rhombohedral TiAg (space group R-3m, #166)
functional: PET-OMat-S (machine-learned potential)
elastic Debye temperature θD: 258.9 K